Simulation summary

Calculations on Ta$_{3}$NiAl$_{2}$N (space group Fd$\bar{3}$m) with r²SCAN yield an absorptive part of the interband relative permittivity at 3 eV of 15 and an absorptive part of the interband relative permittivity at 5 eV of 9.6.

Calculations on ZrAuIn2 (space group P4/mmm) with r²SCAN yield a plasma frequency of 4.65 eV, an rms electron group velocity at E$_{F}$ of 6.51 ×10⁵ m/s, a resistivity–mean free path product (ρλ) of 16.3 ×10⁻¹⁶ Ω m², a minimum plasma frequency of 4.49 eV, a max. plasma freq. of 4.95 eV and a resistivity × MFP along the best axis of 13.4 ×10⁻¹⁶ Ω m².

With r²SCAN, we obtain for Sc$_{4}$Rh$_{2}$Cu (space group R$\bar{3}$m) a g(E$_{F}$) of 0.62 per eV per atom.

Calculations on BiScIn$_{2}$O$_{6}$ (space group R3) with r2SCAN shifted to the HSE06 gap + SOC yield a n$_{∞}$ of 2.23, an ε$_{∞}$ of 4.95, a RI at 589 nm of 2.32, a long-wavelength refractive-index anisotropy of 0.065, an optical birefringence at 589 nm of 0.066 and an Abbe coefficient of 16.

With r²SCAN, we obtain for MoNi$_{14}$Pt (space group Amm2) an average Bader volume of Mo of 12.4 Å^3, an average Bader volume of Ni of 10.8 Å^3 and an average Bader volume of Pt of 16.2 Å^3.

With r²SCAN, we obtain for θ-CuGa$_{2}$ an average Bader volume of Cu of 13.0 Å^3 and an average Bader volume of Ga of 16.3 Å^3.

Calculations on MnCu$_{6}$Zn (space group C2/m) with r²SCAN yield a largest magnetic moment from the spin density integrated over an atomic sphere of 3.84 Bohr magnetons.

With r2SCAN+rVV10, we obtain for Ca$_{3}$Y$_{3}$MgTe$_{8}$ (space group R$\bar{3}$m) a C11 of 83.4 GPa, a C12 of 24.7 GPa, a C13 of 31.8 GPa, a C33 of 68.8 GPa, a C44 of 36.8 GPa and a C14 of -13.1 GPa.

With HSE, we obtain for Sb$_{3}$SBr$_{7}$ (space group Cm) a calculated band gap of 2.51 eV.

With r2SCAN+rVV10, we obtain for Rb$_{2}$AgScI$_{6}$ (space group Fm$\bar{3}$m) an avg. Bader charge (Rb) of 0.88 e, an avg. Bader charge (Ag) of 0.44 e, an avg. Bader charge (Sc) of 1.79 e and an avg. Bader charge (I) of -0.67 e.

Calculations on LaAg$_{5}$ (space group P6/mmm) with r²SCAN yield a spectral width of the hyperbolic regime of 0.00 eV and an average imaginary part of the interband relative permittivity (800–2500 nm) of 32.

Calculations on BiWSbO$_{6}$ (space group C2) with r²SCAN yield a valence-band separation E$_{v1}$ − E$_{v2}$ of 0.08 eV.

With r²SCAN, we obtain for Sc5Ge2Bi (space group I4/mcm) a C11 of 146 GPa, a C12 of 26.2 GPa, a C13 of 58.1 GPa, a C33 of 112 GPa, a C44 of 56.9 GPa and a C66 of 41.1 GPa.

Calculations on Y$_{2}$Te$_{3}$ (space group P2$_{1}$/m) with r2SCAN+rVV10 shifted to the HSE06 gap yield a n$_{∞}$ of 2.83, an ε$_{∞}$ of 8.00, a RI at 589 nm of 3.55, a long-wavelength refractive-index anisotropy of 0.115, an optical birefringence at 589 nm of 0.398 and an E$_{onset}$ (direct absorption, α = 1/μm) of 1.93 eV.

With r²SCAN, we obtain for CaIr4Ge6 (space group I-42m) an average imaginary part of the interband relative permittivity (800–2500 nm) of 10.

Calculations on TiPtAl (space group P$\bar{6}$2c) with r²SCAN yield a position of the reflectivity dip of 530 nm and a minimum reflectance of the dip of 54 %.

With HSE, we obtain for Ru$_{2}$HfSi (space group P4/mmm) a calculated band gap with SOC of 0.00 eV.

Calculations on Sc$_{8}$CoSn$_{2}$ (space group Immm) with r²SCAN yield a calculated band gap of 0.00 eV.

Calculations on Ca$_{2}$CuAu$_{3}$Ge$_{4}$ (space group P$\bar{4}$m2) with r²SCAN yield an unsigned quadrupole coupling constant (QCC) of Cu of 2.13 MHz and a highest Cu NQR frequency of 1.06 MHz.

With r²SCAN, we obtain for BaSr$_{6}$Mg$_{2}$ (space group C2/m) an E$_{f}$ of 0.00 eV per atom.

Calculations on BeTe (space group P42/mnm) with r²SCAN yield a Pugh's ratio B/G of 2.03, a longitudinal speed of sound of 4.31 km/s, a S-wave velocity V$_{S}$ of 2.35 km/s, a Debye velocity of 2.62 km/s, a Debye characteristic temperature of 272 K and an amorphous limit of the lattice thermal conductivity of 0.61 W/(m·K).

Calculations on Y$_{5}$Al$_{2}$ (space group Ibam) with r²SCAN yield a 4d-projected local density of states at the Fermi level per eV per yttrium atom of 0.91 and a 3p-projected local density of states at the Fermi level per eV per aluminum atom of 0.32.

Calculations on TlMnBr$_{2}$F (space group P4/mmm) with r2SCAN+U+rVV10 yield an E$_{f}$ of -1.62 eV per atom.

Calculations on NaSb$_{2}$ (space group C2/m) with r2SCAN+rVV10 shifted to the HSE06 gap yield a n$_{∞}$ of 4.10, an ε$_{∞}$ of 16.8, a RI at 589 nm of 4.56, a long-wavelength refractive-index anisotropy of 0.897, an optical birefringence at 589 nm of 1.362 and an E$_{onset}$ (direct absorption, α = 1/μm) of 0.91 eV.

With r²SCAN, we obtain for Fe$_{5}$NiPt$_{2}$ (space group Pbam) a plasma frequency of 5.48 eV, an rms electron group velocity at E$_{F}$ of 4.36 ×10⁵ m/s, a resistivity–mean free path product (ρλ) of 10.8 ×10⁻¹⁶ Ω m², a minimum plasma frequency of 5.37 eV, a max. plasma freq. of 5.64 eV and a resistivity × MFP along the best axis of 9.15 ×10⁻¹⁶ Ω m².

Calculations on ScHfCo$_{10}$ (space group Pmmm) with r²SCAN yield a Fermi-level density of states g(E$_{F}$) in the presence of SOC of 0.86 per eV per atom and a cohesive energy including spin-orbit coupling of 4.78 eV per atom.

With r²SCAN, we obtain for Ba2Ni2Ge2N (space group C2/m) an elastic shear modulus of 23.8 GPa, a Young's modulus (Y) of 62.6 GPa, a lateral contraction ratio ν of 0.31, a crystal density of 6.06 g/cm³, a B of 54.4 GPa and a Ranganathan–Ostoja-Starzewski anisotropy index of 0.66.

With r²SCAN, we obtain for HfNi4Ga (space group F-43m) an average Bader volume of Hf of 12.8 Å^3, an average Bader volume of Ni of 12.2 Å^3 and an average Bader volume of Ga of 13.9 Å^3.

Calculations on LaHfTiIr$_{2}$ (space group I$\bar{4}$m2) with r²SCAN yield a distance between the nearest hafnium and iridium atoms of 2.62 Å, a distance between the nearest titanium and iridium atoms of 2.62 Å and a distance between the nearest lanthanum and iridium atoms of 3.38 Å.

With r²SCAN, we obtain for Sc$_{3}$Pd$_{7}$Si$_{4}$ (space group C2/m) an average Bader volume of Sc of 11.0 Å^3, an average Bader volume of Pd of 18.7 Å^3 and an average Bader volume of Si of 14.3 Å^3.

Calculations on Ca$_{2}$NiPtP$_{2}$ (space group Pmc2$_{1}$) with r²SCAN yield a principal EFG component V$_{zz}$ at the Ni site of -4.02 ×10²¹ V/m², a (V$_{xx}$ − V$_{yy}$)/V$_{zz}$ at the Ni site of 0.63, an unsigned quadrupole coupling constant (QCC) of Ni of 15.7 MHz and a highest Ni NQR frequency of 8.37 MHz.

With r²SCAN, we obtain for RuPdAl$_{2}$ (space group Fm$\bar{3}$m) a L* (CIELAB colour) of 73, a CIELAB a* (+ red, − green) of 5, a b* coordinate in CIELAB colour space of 3 and a CIELAB chroma of 6.